Simulation summary

PBEsol run on V2CN (P4/mmm, No. 123) finished: electronic DOS in a window of about ±0.2 eV centered on the Fermi energy = 0.663 states/eV per atom, Fermi velocity averaged over the Fermi surface = 4.497 10⁵ m/s
MACE-MPA-0 (machine-learned potential) run on Cr2MoSi (Ama2, No. 40) finished: compression modulus = 241 GPa
MEAM (force field) run on B20 PtAl (P213, No. 198) finished: cell volume per atom = 14.5 Å³/atom
PBE run on PtAuIn4 (R-3m), (11-20) surface, 7.0 Å film finished: surface energy per unit area = 0.64 J/m^2